HSE06+TS (on r2SCAN+rVV10's structures) run on C4O2S4 (P2_1/c, #14), scheme: MBD, parts: molecules finished: lattice energy from HSE06 with the Tkatchenko–Scheffler dispersion correction = 88.5 kJ/mol